Calculated properties

With r²SCAN, we obtain for an O atom (bonded to 2 In and 1 Ga at 1.84 to 2.38 Å) in amorphous InGaZnO4 of low density (5.24 g/cm³) (defect-free, quenched sample 8) (remark: such values missed their lab check; a learned potential made the glass) a ¹⁷O C_Q of 5.10 MHz and an asymmetry parameter of the nuclear quadrupole interaction of 0.88.